DFT results

We ran r²SCAN on CaGa₄O₇ (C2/c) and found that its shortest bond length from O to its first coordination sphere is 1.809 angstrom and its longest O bond length in the first coordination shell is 1.886 angstrom. When NiO₄W (P2/c) is calculated with HSE, the shortest bond length from O to its first coordination sphere is 1.796 angstrom and the longest O bond length in the first coordination shell is 2.113 angstrom. We ran r²SCAN on O₈Ti₃V (C222) (biaxially strained by -2.25% in the (100) plane, cell otherwise fixed) (remark: doubtful: the cells may be in different spin or electronic states, so their differences needn't come from the stated change) and found that its shortest bond length from O to its first coordination sphere is 1.887 angstrom.